Task: estimate the DFT-r2SCAN result for tetragonal YRh4ZnAl2 (#123).
Answer: worst-axis ρ0λ 26.1 ×10⁻¹⁶ Ω m²

Task: estimate the DFT-r2SCAN result for MgPt2Au8 (C2/m).
Answer: worst-axis ρ0λ 12.4 ×10⁻¹⁶ Ω m²

Q: What does DFT-r2SCAN give for orthorhombic Ba5SrPd (#71)?
A: The worst-axis ρ0λ is 89.9 ×10⁻¹⁶ Ω m² and the spin polarization of the current is 52 %.

Task: estimate the DFT-r2SCAN result for monoclinic Mg2VPd8 (#12).
Answer: worst-axis ρ0λ 25.9 ×10⁻¹⁶ Ω m²

Q: What does DFT-r2SCAN give for monoclinic Zn2GeAs3 (#9)?
A: The worst-axis ρ0λ is 35.1 ×10⁻¹⁶ Ω m².

Q: What does DFT-r2SCAN give for monoclinic MnRh2IrS8 (#10)?
A: The worst-axis ρ0λ is 49.6 ×10⁻¹⁶ Ω m².

Task: estimate the DFT-r2SCAN result for monoclinic Sc8NiCu2 (#12).
Answer: worst-axis ρ0λ 67.6 ×10⁻¹⁶ Ω m² and spin polarization of the current 37 %

Task: estimate the r2SCAN+rVV10 result for orthorhombic PdAu2Te4 (#74).
Answer: worst-axis ρ0λ 38.2 ×10⁻¹⁶ Ω m²

Task: estimate the DFT-r2SCAN result for orthorhombic YPdAg (#63).
Answer: worst-axis ρ0λ 21.2 ×10⁻¹⁶ Ω m²

Q: What does DFT-r2SCAN give for dhcp Gd?
A: The worst-axis ρ0λ is 528 ×10⁻¹⁶ Ω m².

Task: estimate the DFT-r2SCAN result for orthorhombic Sc6Zn5Ge (#65).
Answer: worst-axis ρ0λ 22.5 ×10⁻¹⁶ Ω m²

Task: estimate the DFT-r2SCAN result for tetragonal La2Ni2Pt5In (#127).
Answer: worst-axis ρ0λ 24.9 ×10⁻¹⁶ Ω m²

Q: What does DFT-r2SCAN give for orthorhombic NbVCr (#74)?
A: The worst-axis ρ0λ is 16.9 ×10⁻¹⁶ Ω m².

Task: estimate the r2SCAN+rVV10 result for monoclinic La5Te5S (#12).
Answer: worst-axis ρ0λ 37.5 ×10⁻¹⁶ Ω m²

Task: estimate the DFT-r2SCAN result for rhombohedral MgRh3(SO4)6 (#146).
Answer: worst-axis ρ0λ 205 ×10⁻¹⁶ Ω m² and spin polarization of the current -100 %

Q: What does r2SCAN+rVV10 give for GeNbTe (P4/nmm)?
A: The worst-axis ρ0λ is 85.3 ×10⁻¹⁶ Ω m².